Crystal	Case	Functional	Remark	Result
SiF2(a) → SiF(a) + F(a) on the Ir(211) facet	-	harmonic transition-state theory on RPBE//rev-vdW-DF2	-	log10 k_fwd (s⁻¹) at 200 °C 2.6; log10 k_fwd (s⁻¹) at 300 °C 4.3; log10 k_fwd (s⁻¹) at 400 °C 5.5; log₁₀(k_−1/s⁻¹), reverse step, per site with θ = 1 for each reacting adsorbate, T = 300 °C 6.3; log₁₀ of the surface reaction probability per collision from the gas phase at 300 °C 0.0
the reaction Ru(PhEt)(chd)* + O* → Ru(cyclo[C(CH2CH2)CHCHCHCHCH])(chd)* + OH* on Ru(10-15)	PhEt: ethylbenzene, chd: 1,3-cyclohexadiene	harmonic transition-state theory on RPBE//rev-vdW-DF2	a bond is so stretched that an adsorbate may be little more than its pieces; the barrier may be far too high, as the path may not begin at the reactant's lowest pose	log10 of the site-normalized forward rate constant in s⁻¹ at unit coverages, 200 °C -13.1; log10 of the site-normalized forward rate constant in s⁻¹ at unit coverages, 300 °C -8.7; log10 of the site-normalized forward rate constant in s⁻¹ at unit coverages, 400 °C -5.7; log₁₀(k_−1/s⁻¹), reverse step, per site with θ = 1 for each reacting adsorbate, T = 300 °C -2.9
formation of SiH3SiH2* and HF* from Si2H6* and F* on the Si-terminated (021) surface of C49-TiSi2 (lattice constants a < c < b)	-	harmonic transition-state theory on r²SCAN+rVV10//rev-vdW-DF2	the same calculation in rev-vdW-DF2 missed its lab check on barriers; a lower path, on which other bonds change too, may exist	log10 of the site-normalized forward rate constant in s⁻¹ at unit coverages, 200 °C -1.4; log10 of the site-normalized forward rate constant in s⁻¹ at unit coverages, 300 °C 1.2; log10 of the site-normalized forward rate constant in s⁻¹ at unit coverages, 400 °C 2.9; log₁₀(k_−1/s⁻¹), reverse step, per site with θ = 1 for each reacting adsorbate, T = 300 °C 4.5
the reaction MoHO2F* + H* → MoO2F* + H2* on Mo(110)	-	harmonic transition-state theory on rev-vdW-DF2	this method missed its lab check on barriers; only an estimate, as no saddle converged	log10 of the site-normalized forward rate constant in s⁻¹ at unit coverages, 200 °C -3.5; log10 of the site-normalized forward rate constant in s⁻¹ at unit coverages, 300 °C -0.4; log10 of the site-normalized forward rate constant in s⁻¹ at unit coverages, 400 °C 1.8; log₁₀(k_−1/s⁻¹), reverse step, per site with θ = 1 for each reacting adsorbate, T = 300 °C 5.8
the reaction CCHCHCHCO* → CCHCHCHC* + O* on Rh(111) precovered with 7.9 O per nm²	1.01 nm² cell	harmonic transition-state theory on rev-vdW-DF2	this method missed its lab check on clean surfaces' barriers; the layer rearranges into a higher form than its reference, and a lower one may exist; the barrier may be too high, as the path starts above the reactants' lowest state; the search may have missed a lower arrangement of the layer	log10 k_fwd (s⁻¹) at 200 °C -8.2; log10 k_fwd (s⁻¹) at 300 °C -4.4; log10 k_fwd (s⁻¹) at 400 °C -1.8; log₁₀(k_−1/s⁻¹), reverse step, per site with θ = 1 for each reacting adsorbate, T = 300 °C 1.7
NbCl* + * → Nb* + Cl* on Si-terminated NbSi2(10-12), with * a surface site	-	harmonic transition-state theory on RPBE//rev-vdW-DF2	-	log10 k_fwd (s⁻¹) at 200 °C -2.5; log10 k_fwd (s⁻¹) at 300 °C 0.1; log10 k_fwd (s⁻¹) at 400 °C 1.9